O interstitial near the SiO2/4H-SiC(1-100) interface, 0.1 Å from interface 2 on the a-SiO2 side, q = +2: 1 C + 2 Si neighbours, q = -2: 2 Si neighbours by r2SCAN (remark: one site in one model; one charge is only metastable; the same calculation in HSE06 missed its lab check) → transition level above valence band of 4H-SiC (+2/+1) -0.15 eV